DFT results

CuHfZnZr (P4mm) was studied in DFT (LDA) (remark: doubtful: it includes the strain energy of another functional's geometry), where its heat of formation equals -0.17 eV per atom.
Within DFT-r2SCAN, AgCu2Sr (R-3m) is found to have an electrical resistivity at 300 K of 12.6 μΩ·cm.
Within PET-MAD-S 1.6+D3(BJ) (machine-learned potential), K2O5S2 (P21/m) (-2.25% biaxial strain parallel to (001), zero out-of-plane strain) is found to have a lowest zone-center optical phonon frequency (negative if imaginary) of 53.34 cm^-1.
AgCuHgSnTe4 (I-4) was studied in DFT-PBEsol, where its lowest zone-center optical phonon frequency (negative if imaginary) equals 29.06 cm^-1.
Hg2Mg2S3Te (Cmmm) was studied in DFT-HSE06, where its K0 equals 70 GPa.
Ba3Lu4O9 (R-3) was studied in MACE-MPA-0 (machine-learned potential), where its K0 equals 112 GPa.
Within PET-OMat-S (machine-learned potential), MoN4Ru2Ti (P3m1) is found to have a heat of formation of -0.18 eV per atom.
Within DFT-PBEsol, AlO4Sb (Cmcm) is found to have a lowest zone-center optical phonon frequency (negative if imaginary) of 65.69 cm^-1.
Within DFT-PBEsol, GeLaTa (P4/nmm) (remark: without LO-TO splitting) is found to have a highest phonon wavenumber at q = 0 (without LO–TO splitting) of 220 cm^-1.
Na3Ag3Sb2 (R-3m) was studied in MACE-MPA-0 (machine-learned potential) (remark: without LO-TO splitting), where its highest phonon wavenumber at q = 0 (without LO–TO splitting) equals 196 cm^-1.
Within PET-OMat-S+D3(BJ) (machine-learned potential), Mo2Se6W (Cm) (at 1 GPa) (remark: without LO-TO splitting) is found to have a highest phonon wavenumber at q = 0 (without LO–TO splitting) of 336 cm^-1.
InSbSe (Pm) was studied in r2SCAN+D4, where its average volume per atom equals 33.9 Å³/atom.